Calculated properties

We ran r2SCAN+rVV10 on Rb2Ac2NpS6 [C2/m] and found that its valence band effective density of states Nv at 300 K is 3.8e+20 cm⁻³, its energy separation to the next valence band of the same spin is 0.01 eV and its depth of the opposite-spin valence-band top below the VBM is 0.62 eV.
We ran r2SCAN+U on Mn3Fe(PO4)4 [Cm] and found that its valence band effective density of states Nv at 300 K is 1.6e+20 cm⁻³, its energy separation to the next valence band of the same spin is 0.17 eV and its depth of the opposite-spin valence-band top below the VBM is 0.00 eV.
We ran r2SCAN+U on Sm2NiMnO6 [P2_1/c] and found that its valence band effective density of states Nv at 300 K is 5.5e+19 cm⁻³, its energy separation to the next valence band of the same spin is 0.00 eV and its depth of the opposite-spin valence-band top below the VBM is 0.45 eV.
We ran r2SCAN meta-GGA on Rb3NiO2 [P41212] and found that its valence band effective density of states Nv at 300 K is 6.6e+20 cm⁻³, its energy separation to the next valence band of the same spin is 0.00 eV and its depth of the opposite-spin valence-band top below the VBM is 0.49 eV.
We ran r2SCAN+U on CaLaCrMoO6 [Pc] and found that its valence band effective density of states Nv at 300 K is 2.6e+20 cm⁻³, its energy separation to the next valence band of the same spin is 0.00 eV and its depth of the opposite-spin valence-band top below the VBM is 0.69 eV.
We ran r2SCAN+U on Mn3TiO8 [P6_3mc] and found that its valence band effective density of states Nv at 300 K is 2.1e+20 cm⁻³, its energy separation to the next valence band of the same spin is 0.00 eV and its depth of the opposite-spin valence-band top below the VBM is 0.35 eV.
We ran r2SCAN+rVV10 on ordered Cs0.5Na0.5NpCl4 [C2/m] and found that its valence band effective density of states Nv at 300 K is 2.5e+20 cm⁻³, its energy separation to the next valence band of the same spin is 0.05 eV and its depth of the opposite-spin valence-band top below the VBM is 2.34 eV.
We ran r2SCAN+U on HgV2(P2O7)2 [P-1] and found that its valence band effective density of states Nv at 300 K is 8.6e+20 cm⁻³, its energy separation to the next valence band of the same spin is 0.04 eV and its depth of the opposite-spin valence-band top below the VBM is 1.97 eV.